{"formula": "α-cristobalite SiO₂(101) slab with 4.9 single Si–OH groups per square nanometer of surface", "case": "reaction O-AlMe2* + OH → O-AlMe(CH2)* + H2O (hydrogen abstraction by a radical; following O-H* + AlMe3 → O-AlMe2* + CH4; the grafted Al is bonded to one O and one OH of the surface), 1.63 nm² cell", "xc": "RPBE//r²SCAN+rVV10", "remark": "not checked against measurements", "reaction energy (from the separated reactants to the separated products) [eV]": -0.91, "reaction energy (from the separated reactants to the adsorbed products, before desorption) [eV]": -0.92, "desorption energy of the gaseous product [eV]": 0.01}
{"formula": "reaction Al(C2H5)(acac)* → Al(C2H5)* + acac* on Al-terminated θ-CuAl2(001)", "case": "acac: acetylacetonate", "xc": "optB88-vdW//rev-vdW-DF2", "remark": "this method puts whole depositions too far uphill; the surface itself rearranges", "reaction energy (each species adsorbed separately) [eV]": 0.59}
{"formula": "H/Si(001)-(2×1) with one subsurface Ge atom under the active site", "case": "reaction H(g) + H* → H2(g) (abstraction by a radical) at a surface Si atom, 2.36 nm² cell", "xc": "HSE06-D3(BJ)//r²SCAN+rVV10", "remark": "not checked against measurements", "reaction energy (from the separated reactants to the separated products) [eV]": -1.08, "reaction energy (from the separated reactants to the adsorbed products, before desorption) [eV]": -1.13, "desorption energy of the gaseous product [eV]": 0.05}
{"formula": "hydrogenated amorphous silicon carbonitride (SiCN:H) with 39% H (modelled as Si36N22C28H54)", "case": "reaction Si-CH3 + NH3 → Si-NH2 + CH4 of one molecule with one Si-CH3 bond, lowest found in a search over such bonds", "xc": "r²SCAN on r²SCAN+rVV10 geometries", "remark": "the same calculation in r2SCAN+rVV10 missed its lab check on reaction energies; the glass is a bond-switching model", "reaction energy (from the free gas and the empty glass, with the by-product removed to the gas, negative if favourable) [eV]": -1.06}